Simulation summary

tetragonal (P42/nmc) ZrO2 with Gd on 6.25% of the cation sites and compensating vacancies on 1.56% of the O sites, clamped to the polar phase's (111) plane at +3% biaxial strain, in its own lowest orientation, one quasi-random Zr30Gd2O63 cell | r²SCAN+rVV10 (remark: this method missed its lab check; the tetragonal cell is distorted, and is tetragonal only on average) | total energy minus that of the monoclinic film: 9.2 meV per formula unit
antipolar orthorhombic (Pbca) ZrO2 with Ge on 6.25% of the cation sites, clamped to the polar phase's (111) plane at +3% biaxial strain, in its own lowest orientation, one quasi-random Zr30Ge2O64 cell | r2SCAN (remark: not checked against measurements) | total energy minus that of the monoclinic film: 94.4 meV per formula unit
silicon-doped ZrO₂, antipolar orthorhombic phase (Pbca), dopant concentration 6.25% of cation sites, clamped to the polar phase's (111) plane at +2% biaxial strain, in its own lowest orientation, one quasi-random Zr30Si2O64 cell | r2SCAN (remark: not checked against measurements) | total energy minus that of the monoclinic film: 50.1 meV per formula unit
Ga-doped antipolar orthorhombic Pbca Hf₀.₅Zr₀.₅O₂ with 6.25% Ga on the cation sites and 1.56% charge-compensating O vacancies on the O sites, clamped to the polar phase's (001) plane at +3% biaxial strain, in its own lowest orientation, one quasi-random Hf15Zr15Ga2O63 cell | r²SCAN+rVV10 (remark: not checked against measurements) | total energy minus that of the monoclinic film: 85.5 meV per formula unit
Al-doped tetragonal (P42/nmc) ZrO₂ with Al on 6.25% of cation sites and compensating vacancies on 1.56% of O sites, clamped to the polar phase's (111) plane at +3% biaxial strain, in its own lowest orientation, one quasi-random Zr30Al2O63 cell | PBEsol (remark: the same calculation in r2SCAN+rVV10 missed its lab check; the tetragonal cell is distorted, and is tetragonal only on average) | total energy minus that of the monoclinic film: 15.0 meV per formula unit
antipolar orthorhombic (Pbca) HfO2 with Si on 6.25% of the cation sites, clamped to the polar phase's (001) plane at +3% biaxial strain, in its own lowest orientation, one quasi-random Hf30Si2O64 cell | r²SCAN+rVV10 (remark: not checked against measurements) | total energy minus that of the monoclinic film: 119.8 meV per formula unit
Hf₀.₅Zr₀.₅O₂, tetragonal, S.G. P42/nmc, 6.25% of cation sites occupied by Si, clamped to the polar phase's (111) plane at +3% biaxial strain, in its own lowest orientation, one quasi-random Hf15Zr15Si2O64 cell | r2SCAN (remark: the same calculation in r2SCAN+rVV10 missed its lab check; the tetragonal cell is distorted, and is tetragonal only on average) | total energy minus that of the monoclinic film: -23.7 meV per formula unit
antipolar orthorhombic (Pbca) Hf0.5Zr0.5O2 with Al on 6.25% of the cation sites and compensating vacancies on 1.56% of the O sites, clamped to the polar phase's (111) plane at +3% biaxial strain, in its own lowest orientation, one quasi-random Hf15Zr15Al2O63 cell | PBEsol (remark: not checked against measurements) | total energy minus that of the monoclinic film: 47.5 meV per formula unit
Al-doped polar orthorhombic HfO₂ (Pca2₁) with Al on 6.25% of cation sites and charge-compensating vacancies on 1.56% of O sites, clamped to the polar phase's (001) plane at +3% biaxial strain, in its own lowest orientation, one quasi-random Hf30Al2O63 cell | PBEsol (remark: not checked against measurements) | total energy minus that of the monoclinic film: 91.9 meV per formula unit